Computed values

crystal	space group	method	remark	result
Bi3InS6	Cmc21	r²SCAN+rVV10 and r²SCAN	signs depend on the cell's orientation	piezoelectric coefficient e15 -2.71 C m⁻²; piezoelectric coefficient e24 -0.64 C m⁻²; piezoelectric coefficient e31 -1.62 C m⁻²; piezoelectric coefficient e32 -1.24 C m⁻²; piezoelectric coefficient e33 0.79 C m⁻²
NbO(PO4)	Pna21	DFT (r2SCAN)	signs depend on the cell's orientation	piezoelectric coefficient e15 0.00 C m⁻²; piezoelectric coefficient e24 -0.05 C m⁻²; piezoelectric coefficient e31 0.29 C m⁻²; piezoelectric coefficient e32 0.41 C m⁻²; piezoelectric coefficient e33 -0.16 C m⁻²
MnIn2GaO6	P1	r²SCAN+U and HSE06	signs depend on the cell's orientation	piezoelectric coefficient e31 -0.70 C m⁻²; piezoelectric coefficient e32 -0.44 C m⁻²; piezoelectric coefficient e33 -1.75 C m⁻²; piezoelectric coefficient e34 -0.55 C m⁻²; piezoelectric coefficient e35 -0.07 C m⁻²; piezoelectric coefficient e36 -0.06 C m⁻²
huntite-type B4Ga3O12Y	-	DFT (r2SCAN)	signs depend on the cell's orientation	piezoelectric coefficient e11 0.94 C m⁻²; piezoelectric coefficient e14 -0.32 C m⁻²
K3VO2(SO4)2	P21	DFT (r2SCAN)	signs depend on the cell's orientation	piezoelectric coefficient e34 -0.01 C m⁻²; piezoelectric coefficient e36 -0.11 C m⁻²
BaAg2SnTeS3	P1	r²SCAN+rVV10 and r²SCAN	signs depend on the cell's orientation	piezoelectric coefficient e11 -0.49 C m⁻²; piezoelectric coefficient e12 -0.09 C m⁻²; piezoelectric coefficient e13 -0.25 C m⁻²; piezoelectric coefficient e14 0.10 C m⁻²; piezoelectric coefficient e15 0.04 C m⁻²; piezoelectric coefficient e16 0.07 C m⁻²
Se4Sn3Sr	Pm, #6	r²SCAN+rVV10 and r²SCAN	signs depend on the cell's orientation	piezoelectric coefficient e31 -0.36 C m⁻²; piezoelectric coefficient e32 -0.34 C m⁻²; piezoelectric coefficient e33 -0.77 C m⁻²; piezoelectric coefficient e35 0.43 C m⁻²
Ca3GaNa3P4	P63mc, #186	DFT (r2SCAN)	signs depend on the cell's orientation	piezoelectric coefficient e15 0.05 C m⁻²; piezoelectric coefficient e31 0.30 C m⁻²; piezoelectric coefficient e33 -0.62 C m⁻²
Gd3O7Os	Amm2, #38	r²SCAN and HSE06	signs depend on the cell's orientation	piezoelectric coefficient e15 0.09 C m⁻²; piezoelectric coefficient e24 -0.04 C m⁻²; piezoelectric coefficient e31 1.08 C m⁻²; piezoelectric coefficient e32 -1.09 C m⁻²; piezoelectric coefficient e33 -4.69 C m⁻²
Mg3ZnTe4	P-43m	r²SCAN+rVV10 and r²SCAN	signs depend on the cell's orientation	piezoelectric coefficient e14 0.10 C m⁻²
MnS2Zn	P3m1, #156	r²SCAN and HSE06	signs depend on the cell's orientation	piezoelectric coefficient e15 0.12 C m⁻²; piezoelectric coefficient e22 -0.05 C m⁻²; piezoelectric coefficient e31 0.12 C m⁻²; piezoelectric coefficient e33 -0.19 C m⁻²
BaGa2S6Si	P1, #1	DFT (r2SCAN)	signs depend on the cell's orientation	piezoelectric coefficient e11 0.15 C m⁻²; piezoelectric coefficient e12 0.03 C m⁻²; piezoelectric coefficient e13 0.06 C m⁻²; piezoelectric coefficient e14 -0.10 C m⁻²; piezoelectric coefficient e15 -0.21 C m⁻²; piezoelectric coefficient e16 0.05 C m⁻²
AlMnO8W2	Pc, #7	r²SCAN+U and HSE06	signs depend on the cell's orientation	piezoelectric coefficient e31 0.44 C m⁻²; piezoelectric coefficient e32 0.19 C m⁻²; piezoelectric coefficient e33 0.28 C m⁻²; piezoelectric coefficient e35 -0.04 C m⁻²
Ba3Dy4O9	R32	DFT (r2SCAN)	signs depend on the cell's orientation	piezoelectric coefficient e11 0.04 C m⁻²; piezoelectric coefficient e14 -0.18 C m⁻²
AsMgPSn	Cc, #9	r²SCAN+rVV10 and r²SCAN	signs depend on the cell's orientation	piezoelectric coefficient e11 0.01 C m⁻²; piezoelectric coefficient e12 -0.04 C m⁻²; piezoelectric coefficient e13 -0.02 C m⁻²; piezoelectric coefficient e15 -0.11 C m⁻²; piezoelectric coefficient e24 0.12 C m⁻²; piezoelectric coefficient e26 0.03 C m⁻²
AgInS5Zn3	P1, #1	DFT (r2SCAN)	signs depend on the cell's orientation	piezoelectric coefficient e21 -0.01 C m⁻²; piezoelectric coefficient e22 -0.01 C m⁻²; piezoelectric coefficient e23 -0.01 C m⁻²; piezoelectric coefficient e24 -0.01 C m⁻²; piezoelectric coefficient e25 -0.01 C m⁻²; piezoelectric coefficient e26 -0.14 C m⁻²